When hafnium diselenide (HfSe₂) (R3̄m, rhombohedral) (-3% biaxial strain in the (0001) plane) is calculated with LDA, the V/N is 23.1 A^3/atom. When TaMoIr2 (I-4m2) is calculated with r²SCAN, the minimum optical phonon frequency ω_min at the Γ point (imaginary modes negative) is 105.5 cm^-1. We ran r²SCAN+D3(BJ)-ATM on Al₄GeO₁₀Ti (Amm2, orthorhombic) and found that its heat of formation is -3.02 eV atom⁻¹. When N₃Ta₂W (Cm, monoclinic) is calculated with PBEsol, the ρ(300 K) is 30.1 micro-ohm cm. We ran r²SCAN+D3(BJ) on CdMgS₆Zn₄ (P3m1, trigonal) and found that its heat of formation is -1.09 eV atom⁻¹. When BCuMgRh₂ (P4/mmm, tetragonal) is calculated with PBEsol (remark: without LO-TO splitting), the highest-frequency Γ mode without LO–TO splitting is 668 cm^-1. When BeOsPb (I4mm, tetragonal) is calculated with PBEsol, the minimum optical phonon frequency ω_min at the Γ point (imaginary modes negative) is 68.87 cm^-1. When BaSeBr (Immm) is calculated with r²SCAN+rVV10 (remark: doubtful: it includes the strain energy of another functional's geometry), the heat of formation is -2.17 eV atom⁻¹.